DFT results

With an optimally tuned hybrid (PBE-based), we obtain for BaWN₃ (space group No. 14) a SR exact-exchange weight from optimal tuning of 13.7 % and a spatial spread of the Wannier orbital on which the hybrid functional is tuned of 2.47 Å².